DFT results

| Formula | System | Functional | Remark | Core-level Ge 2p binding-energy shift (relative to the mean line inside the Ge) [eV] | Initial-state part of the Ge 2p shift (relative to the mean line inside the Ge) [eV] | Final-state (screening) part of the Ge 2p shift (relative to the mean line inside the Ge) [eV] |
|---|---|---|---|---|---|---|
| GeO2/Ge(001) | Ge atom (bonded to 1 H at 1.51 Å and 3 O at 1.73 to 1.77 Å; 3.7 Å into the amorphous GeO2 from the interface) in a stack | PBEsol ΔSCF on HSE06 geometries | atoms' shifts narrowly missed their lab check; one small model of the interface; includes this model's interface dipole | 1.77 | -0.15 | 1.92 |